Within G0W0 from r²SCAN, Mg2HgCdS4 (I-42m) (start: r²SCAN) is found to have a smallest vertical quasi-particle gap at the G₀W₀ level with an r²SCAN reference of 3.07 eV and a difference between the direct and fundamental band gaps (G0W0 from r2SCAN) of 0.00 eV. Within r²SCAN+rVV10, Dy3SbO3 (C2/m) (remark: 4f moments left out) is found to have a magnetization M of 0.00 Bohr magnetons per atom.